Computed values

compound  space group  case  functional  remark  largest on-site spin moment [Bohr magnetons]
Co5 Fe6 Ni1  -  slab model of the (10-10) surface, about 10 Å thick ({211} on the underlying cubic axes), with Ru for the outermost Fe  BEEF-vdW  -  2.793
ordered Sn0.125Ge0.125Si0.75  #25  V_Sn (q = 0), 32-atom cell  LDA  -  0.002
ordered In0.25Al0.75P  #8  V_In (q = 0), 48-atom cell  r²SCANh  -  0.311
B1 Ni4 Yb1  #191  Pd_Ni (6-fold site), 1 in 24  GGA-PBEsol  doubtful  0.253